{"compound": "low-density amorphous InGaZnO4 (4.75 g/cm³)", "system": "Ga atom (neighbours O at 1.81, 1.89 and 1.97 Å; H at 1.53 Å; nearest metal In at 3.09 Å; 1.53 Å from the defect) at interstitial H (charge -1; as H on metal; nearest metals Ga at 1.5 Å, Ga at 3.2 Å and In at 4.0 Å)", "method": "r2SCAN ΔSCF", "remark": "not checked against measurements; a learned potential made the glass; usually not the lowest form at this charge; without the cell's charged background, about 0.2 eV higher per unit of positive charge", "core-level Ga 2p binding-energy shift (relative to its element's mean in the defect-free film) [eV]": -0.03}
{"compound": "Mn segregated to the Σ7 (21-30)[0001] symmetric tilt GB in hexagonal close-packed Ru", "system": "Ru-site substitution, solute areal density 1.64 nm⁻²", "method": "LDA + Landauer transport", "remark": "the same calculation in r2SCAN missed its lab check on pure metals' clean boundaries; what a magnetic solute adds depends strongly on the functional; may not be converged", "specific resistance added to the clean boundary's [fΩ m²]": 0.103, "specific resistance [fΩ m²]": 0.677, "mean electron reflection probability [%]": 49.8, "Landauer conductance per area [×10¹⁵ S/m²]": 0.7361}
{"compound": "methylated a-SiO2 representing SiOCH, with surface densities of 2.8 nm⁻² for Si-CH3 and 1.4 nm⁻² for OH", "system": "reaction OH* + EtSH → SEt* + H2O (EtSH = ethanethiol), 1.45 nm² periodic slab, gas held at 10 Pa", "method": "transition-state theory on HSE06-D3(BJ)//r2SCAN+rVV10", "remark": "r2SCAN+rVV10 missed its lab check on sticking probabilities; one patch of a glass that a learned potential made; the slab may have a lower form; with estimated vibrations", "log10 of the net rate per site in s⁻¹, ignoring competing reactions (150 °C)": -12.6, "log10 of the net rate per site in s⁻¹, ignoring competing reactions (250 °C)": -10.3, "log10 of the net rate per site in s⁻¹, ignoring competing reactions (350 °C)": -8.7, "log10 of the net rate per site in s⁻¹, ignoring competing reactions (450 °C)": -7.5}